Compound, Space group, Theory, net spin moment [Bohr magnetons per atom]
RbYbBr₃, No. 62, DFT (PBE), 0.00